First-principles data

## orthorhombic V2Pt [Fmmm, No. 69]
DFT-r2SCAN results
average volume per atom: 14.0 A^3/atom

## hexagonal Sc2CSe [P63/mmc, No. 194]
r2SCAN+D3(BJ)-ATM+SOC results
average volume per atom: 16.2 A^3/atom

## orthorhombic Li3Nb3Fe2OsSn3 [Imm2, No. 44]
DFT-PBEsol results
average volume per atom: 14.6 A^3/atom

## Zr2TaIn [P4/mmm]
DFT-PBEsol results
average volume per atom: 20.6 A^3/atom

## hexagonal ZrAuIn [P63/mmc, No. 194]
r2SCAN+rVV10 results
average volume per atom: 20.2 A^3/atom

## rhombohedral LaAgSeTe [R-3m, No. 166]
r2SCAN+SOC results
average volume per atom: 29.8 A^3/atom

## rhombohedral ZnS2C2O6F6 [R-3, No. 148]
HSE06+D3(BJ) results
average volume per atom: 13.1 A^3/atom

## tetragonal TiAg2 [P4/nmm, No. 129]
DFT (LDA) results
average volume per atom: 16.0 A^3/atom

## cubic Nb6RuIr [Pm-3, No. 200]
DFT-r2SCAN results
average volume per atom: 17.0 A^3/atom

## tetragonal BeHg2Zn2Se5 [I-4m2, No. 119]
DFT-PBEsol results
average volume per atom: 23.5 A^3/atom

## hexagonal Ba2Ag2AsBi [P-6m2, No. 187]
r2SCAN+SOC results
average volume per atom: 30.7 A^3/atom

## trigonal Y3AsS2 [P-3m1, No. 164]
PET-OMat-S (machine-learned potential) results
average volume per atom: 22.3 A^3/atom